r2SCAN meta-GGA gives CoFe2Mn2 (space group R3m) a second-order elastic constant C33 of 631.6 GPa, a second-order elastic constant C44 of 141.6 GPa, a Poisson's ratio (Hill) of 0.282, a longitudinal sound velocity v_l (polycrystalline) of 7.506 km/s, an isotropic aggregate V_S of 4.135 km/s and a Debye temperature (elastic) of 634.2 K.